DFT results

BiMnCl6 (C2, No. 5) was studied in r2SCAN+U+rVV10, where its effective mass of electrons in the [101] direction equals 2.4 m0, its electron effective mass along b equals 4.2 m0 and its electron m* at 3° relative to [10−1] equals 5.6 m0.